Computed values

r2SCAN meta-GGA predicts that tetragonal La3Sb2Se3 (space group P4/nmm) (ISPIN = 1) has a volume of 29 Å³/atom. vdW-DF3-opt2 predicts that SnGeSe2 (space group Pmc21) has an exfoliation energy of 33.9 meV/Å². r2SCAN meta-GGA predicts that the (401) surface of Li2HgAl2S5 (space group C2221) has a surface energy of 0.6 J/m2. r2SCAN meta-GGA predicts that W42Tc6Si11 (space group Pmm2) has a surface energy of the lowest termination of the easiest face of 2.41 J/m², a work function of the lowest termination of the easiest face of 4.49 eV and a share of Si in the easiest face as seen from above of 71 %. DFT-LDA gives Sc12V8C19 (space group R-3m) a volume of 11 Å³/atom. r2SCAN meta-GGA predicts that a (130)-oriented surface of orthorhombic CrTi2N3 (space group Immm) has a work function of 3.2 eV. r2SCAN meta-GGA gives a (10-1)-oriented surface of triclinic Fe3Al2Si3 (space group P-1) (ISPIN = 1) a surface energy of 2.0 J/m2. r2SCAN meta-GGA gives a (211)-oriented surface of cubic Mn2In2O7 (space group Fd-3m) an ionization energy of 5.8 eV. r2SCAN meta-GGA predicts that hexagonal Pt3Sn (space group P6_3/mmc) has a shear modulus of 49 GPa and a Young's modulus of 137 GPa. r2SCAN meta-GGA predicts that rhombohedral TlCu7Al6O14 (space group R-3) has a volume of 11 Å³/atom. r²SCAN+rVV10 predicts that ScZrBi2 (space group R-3m) has a formation energy of -0.6 eV/atom. HSE06 hybrid DFT gives MgSc4Al6O16 (space group C2/m) a calculated least direct gap of 6.21 eV.